Bi₂CdTe₄ (R3̄m); derived from perturbation theory for the dielectric response (r2SCAN); maximum principal refractive index n_max 4.66; mean Born effective charge Z* of bismuth 5.11 e
MgSn₃Ge₄Te₈ (R3m); derived from perturbation theory for the dielectric response (r2SCAN); maximum principal refractive index n_max 6.54; mean Born effective charge Z* of germanium 6.50 e
V2O5 (C2); derived from perturbation theory for the dielectric response (r2SCAN); maximum principal refractive index n_max 2.66; maximum principal value of the vanadium Born effective charge tensor 9.74 e
PbSnTe2 (R-3m); derived from perturbation theory for the dielectric response (r2SCAN); maximum principal refractive index n_max 5.78; mean Born effective charge Z* of tin 6.57 e
CaBi2Te4 (R-3m); derived from perturbation theory for the dielectric response (r2SCAN); maximum principal refractive index n_max 3.93; mean Born effective charge Z* of bismuth 4.80 e
Bi₂SnTe₄ (R3̄m); derived from perturbation theory for the dielectric response (r2SCAN); maximum principal refractive index n_max 5.81; mean Born effective charge Z* of tin 5.86 e
Pb₃Bi₂Te₆ (R3̄m); derived from perturbation theory for the dielectric response (r2SCAN); maximum principal refractive index n_max 5.07; mean Born effective charge Z* of bismuth 6.33 e
V₇SbO₂₀ (P1); derived from perturbation theory for the dielectric response (r2SCAN); maximum principal refractive index n_max 2.54; maximum principal value of the vanadium Born effective charge tensor 10.21 e
thallium bismuth telluride (TlBiTe₂) (R3̄m); derived from perturbation theory for the dielectric response (r2SCAN); maximum principal refractive index n_max 4.91; mean Born effective charge Z* of bismuth 6.94 e
CaPb3Te4 (Pm-3m); derived from perturbation theory for the dielectric response (r2SCAN); maximum principal refractive index n_max 4.24; mean Born effective charge Z* of lead 5.63 e